Calculated properties

LDA (VWN) run on PuIn3 (space group Pm-3m) finished: DOS near EF (about ±0.4 eV) = 1.605 states/eV per atom, highest spin moment of any atom = 5.132 Bohr magnetons
PBEsol run on Hf2Pd9Pt3Sc2 (space group Fmm2) finished: DOS near EF (about ±0.4 eV) = 0.483 states/eV per atom, total energy with respect to the I4/mmm-ordered phase = 3.520 meV atom⁻¹
r2SCAN run on Cu3IrZn8 (space group Pm-3m) finished: DOS near EF (about ±0.4 eV) = 0.354 states/eV per atom
PBEsol run on Nb10Ta (space group C2/m), +1.5% (001) biaxial strain finished: DOS near EF (about ±0.4 eV) = 1.376 states/eV per atom, total energy per atom referenced to zero strain = 3.979 meV atom⁻¹, average in-plane stress (σxx + σyy)/2 (tensile > 0) = 2.627 GPa
optB88-vdW run on NiAgB2F8 (space group P-3m1) finished: DOS near EF (about ±0.4 eV) = 0.289 states/eV per atom, spin polarization near EF = -80.68 %, highest spin moment of any atom = 1.127 Bohr magnetons
r2SCAN run on YNi4B (space group P6/mmm), at 10 GPa finished: DOS near EF (about ±0.4 eV) = 0.515 states/eV per atom
r2SCAN run on Co9FeIn2N3 (space group P-3m1) finished: DOS near EF (about ±0.4 eV) = 0.458 states/eV per atom, spin polarization near EF = -60.73 %, highest spin moment of any atom = 3.304 Bohr magnetons
HSE06 run on Cu3Ni5Sn4Zr4 (space group P-43m), in the unit cell of Zr4Ni5Ag3Sn4 finished: DOS near EF (about ±0.4 eV) = 0.261 states/eV per atom
MS1 run on Nb6Pd7 (space group R-3m) finished: DOS near EF (about ±0.4 eV) = 1.017 states/eV per atom
r2SCAN run on Sr2NiTaO6 (space group Fm-3m), spins alternating (001) planes finished: DOS near EF (about ±0.4 eV) = 0.147 states/eV per atom, highest spin moment of any atom = 1.025 Bohr magnetons, energy with respect to the ferromagnetically initialized state = -1.47 meV per Ni atom
optB88-vdW run on Co7La3Pd2 (space group R-3m) finished: DOS near EF (about ±0.4 eV) = 1.205 states/eV per atom, spin polarization near EF = -57.93 %, highest spin moment of any atom = 1.246 Bohr magnetons
OFR2 run on IrRu2Ti3 (space group I4/mmm), I4/mmm chemical order, 56% hetero-pairs finished: DOS near EF (about ±0.4 eV) = 0.929 states/eV per atom
HSE06+D3(BJ) run on C10H8Cl2AgI2N2 (space group P-1), -2.4% biaxial strain in the (001) plane finished: DOS near EF (about ±0.4 eV) = 0.099 states/eV per atom, total energy per atom referenced to zero strain = 1.299 meV atom⁻¹, average in-plane stress (σxx + σyy)/2 (tensile > 0) = -0.702 GPa
PBEsol run on MnNi5 (space group Imm2) (remark: not the ground state) finished: DOS near EF (about ±0.4 eV) = 1.696 states/eV per atom, spin polarization near EF = -16.81 %, highest spin moment of any atom = 2.888 Bohr magnetons
PBEsol run on HfSi3Ti2 (space group P-1) finished: DOS near EF (about ±0.4 eV) = 0.418 states/eV per atom, total energy with respect to the C2-ordered phase = -2.203 meV atom⁻¹
rev-vdW-DF2 run on IrPt2Ru3Sn3Ti3 (space group Imm2) (remark: doubtful: the average over energy may be far from the value at the Fermi level itself, and can even change the other way) finished: DOS near EF (about ±0.4 eV) = 0.388 states/eV per atom
BLYP run on Ca4Ir2N4PtRu (space group Fmmm) finished: DOS near EF (about ±0.4 eV) = 0.331 states/eV per atom
HSE06 run on Co6NiSi2Ta2 (space group P3m1) finished: DOS near EF (about ±0.4 eV) = 0.415 states/eV per atom
HSE12s+SOC run on MoC (space group P63/mmc), on the lattice of MoN finished: DOS near EF (about ±0.4 eV) = 0.255 states/eV per atom
rev-vdW-DF2 run on SnIn2Se4 (space group R3m), R3m order with 30% unlike pairs finished: DOS near EF (about ±0.4 eV) = 0.199 states/eV per atom, energy per atom referenced to the R-3m-ordered phase with 40% unlike pairs = -0.798 meV atom⁻¹
r2SCAN+SOC run on Ba2Bi4CaCu4Sr (space group C2/m) finished: DOS near EF (about ±0.4 eV) = 0.183 states/eV per atom
LDA run on Al2B2Mn3 (space group Cmmm), magnetic ordering: ferromagnetic finished: DOS near EF (about ±0.4 eV) = 0.713 states/eV per atom, spin polarization near EF = -25.89 %, highest spin moment of any atom = 1.580 Bohr magnetons
LDA run on HfPd (space group Pmma) (remark: doubtful: it relaxed to a cell whose proportions differ from the given one's by over 8%) finished: DOS near EF (about ±0.4 eV) = 0.831 states/eV per atom
r2SCAN run on Ta12TiW2Zr (space group Fm-3), +3% [110] uniaxial strain finished: DOS near EF (about ±0.4 eV) = 0.903 states/eV per atom, total energy per atom referenced to zero strain = 6.991 meV atom⁻¹, σ (uniaxial, tension positive) = 4.153 GPa
HSE06+D3(BJ) run on Mo2Re2S5TeSe2 (space group Pm), +0.5% uniaxial strain along [100] finished: DOS near EF (about ±0.4 eV) = 0.308 states/eV per atom, total energy per atom referenced to zero strain = 0.199 meV atom⁻¹, σ (uniaxial, tension positive) = 0.761 GPa
LDA run on CrMo2O8 (space group P-3m1) finished: DOS near EF (about ±0.4 eV) = 0.294 states/eV per atom, spin polarization near EF = 98.04 %, highest spin moment of any atom = 1.703 Bohr magnetons
HSE06 run on AlNbW2 (space group P4/mmm), P4/mmm chemical order, 33% hetero-pairs finished: DOS near EF (about ±0.4 eV) = 0.517 states/eV per atom
HSE12s run on eta-Ni3Ti finished: DOS near EF (about ±0.4 eV) = 0.150 states/eV per atom
r2SCAN+SOC run on AuCo4Cu5Hf6 (space group Amm2), P = 8 GPa finished: DOS near EF (about ±0.4 eV) = 0.661 states/eV per atom
PBEsol run on SbTeY2 (space group Fd-3m) finished: DOS near EF (about ±0.4 eV) = 0.391 states/eV per atom
PBEsol run on AuCaCuSn2 (space group P2/c) finished: DOS near EF (about ±0.4 eV) = 0.383 states/eV per atom
LDA run on PtAuAg10 (space group Cm), -0.8% uniaxial strain along [010] finished: DOS near EF (about ±0.4 eV) = 0.291 states/eV per atom